## wurtzite BeS (P6₃mc)
DFT (PBE) results
lowest ω_opt(Γ) (< 0 if imaginary): 161.4 cm⁻¹
mean clamped-ion dielectric constant: 5.255

## ordered Hg₀.₅Zn₀.₅S₀.₅Se₀.₅ (R3m)
DFT (PBEsol) results
lowest ω_opt(Γ) (< 0 if imaginary): 32.46 cm⁻¹

## K₂S₃ (Cmc2₁), +3% (001) biaxial strain, out-of-plane dimension fixed
DFT (PBEsol) results
lowest ω_opt(Γ) (< 0 if imaginary): 59.80 cm⁻¹
mean clamped-ion dielectric constant: 4.159
mean long-wavelength refractive index: 2.039

## CdAl₂SnO₆ (P-3m1), +1.5% isotropic strain within the (0001) plane
MACE-MPA-0+D3(BJ) (machine-learned potential) results
lowest ω_opt(Γ) (< 0 if imaginary): 69.66 cm⁻¹

## GaBSb2 (R3m)
DFT-LDA results
lowest ω_opt(Γ) (< 0 if imaginary): 59.48 cm⁻¹

## GeZrO4 (P-4m2)
MACE-MPA-0 (machine-learned potential) results
lowest ω_opt(Γ) (< 0 if imaginary): -69.03 cm⁻¹

## CuPt-ordered InGaP2 (R3m)
DFT (PBEsol) results
lowest ω_opt(Γ) (< 0 if imaginary): 62.73 cm⁻¹

## ordered Mg₀.₅Zn₀.₅Te (P-4m2)
DFT (PBEsol) results
lowest ω_opt(Γ) (< 0 if imaginary): 50.67 cm⁻¹

## Ta₃Mo (P4/mmm), -0.75% isotropic strain within the (001) plane
EAM (force field) results
lowest ω_opt(Γ) (< 0 if imaginary): 85.70 cm⁻¹

## Hf₃SnO₈ (I-42m)
DFT (PBE) results
lowest ω_opt(Γ) (< 0 if imaginary): 47.93 cm⁻¹

## KInClBr (P4mm)
MACE-MPA-0 (machine-learned potential) results
lowest ω_opt(Γ) (< 0 if imaginary): -40.61 cm⁻¹

## LaYO3 (P-3m1), +1% biaxial strain in the (10-10) plane
DFT (PBEsol) results
lowest ω_opt(Γ) (< 0 if imaginary): 68.85 cm⁻¹